Computed values

Task: estimate the HSE06 result for HfGe5N8 [I-4] (remark: doubtful: it includes the strain energy of another functional's geometry).
Answer: ΔH_mix relative to Hf3N4 (I-43d) and Ge3N4 (I-43d) 82.48 meV atom⁻¹